Calculated properties

r²SCAN predicts that the Σ11 (110) twist grain boundary in bcc W (remark: this method missed its lab check) has a γGB of 1.447 J m-2 and a ΔV/A of 0.13 angstrom.

r²SCAN gives the C11b WSi2 grain boundary (asymmetric, 56°, planes (-1 1 -10)/(1 0 1)) (remark: not checked against measurements; a lower structure may exist) a γGB of 2.48 J m-2.

RPBE gives an asymmetric Σ5 (430)/(100) [001] tilt boundary in fcc iridium (remark: the same calculation in r2SCAN missed its lab check) a γGB of 1.661 J m-2.

r²SCAN predicts that the Σ51 (1 1 10)[1-10] symmetric tilt grain boundary in bcc Mo (remark: this method missed its lab check) has a γGB of 1.812 J m-2 and a ΔV/A of 0.17 angstrom.

r²SCAN predicts that the Σ3 (44-5)/(-2-27)[1-10] asymmetric tilt grain boundary in CsCl-type RuAl (remark: not checked against measurements) has a γGB of 0.919 J m-2 and a ΔV/A of 0.19 angstrom.

r²SCAN predicts that the Σ83 (735)[11-2] symmetric tilt grain boundary in fcc Cu (remark: this method missed its lab check) has a γGB of 0.988 J m-2 and a ΔV/A of 0.28 angstrom.

RPBE gives the Σ3 (112)[1-10] symmetric tilt grain boundary in rock-salt TiN (remark: not checked against measurements) a γGB of 2.096 J m-2.

r²SCAN gives the Σ29 (520)[001] symmetric tilt grain boundary in bcc Ta (remark: this method missed its lab check) a γGB of 1.644 J m-2 and a ΔV/A of 0.24 angstrom.

RPA predicts that the Σ3 (112)[1-10] symmetric tilt grain boundary in diamond-cubic Si (remark: not checked against measurements; a coarse k-mesh; a lower structure may exist) has a γGB of 0.492 J m-2.

r²SCAN predicts that the Σ55 (9-52)[11-2] symmetric tilt grain boundary in fcc Al (remark: this method missed its lab check) has a γGB of 0.653 J m-2 and a ΔV/A of 0.38 angstrom.

PBEsol gives the asymmetric 48.9° grain boundary (1 -4 0)/(-10 -2 7) (Σ51) in CsCl-type IrAl (remark: not checked against measurements) a γGB of 1.65 J m-2.

r²SCAN gives the Σ43 (556)[1-10] symmetric tilt grain boundary in bcc Nb (remark: this method missed its lab check; a lower structure may exist) a γGB of 1.303 J m-2 and a ΔV/A of 0.11 angstrom.

RPBE gives the Σ31 (651)[-111] symmetric tilt grain boundary in CsCl-type NiAl (remark: not checked against measurements; a lower structure may exist; may depend on the cell's size) a γGB of 0.976 J m-2.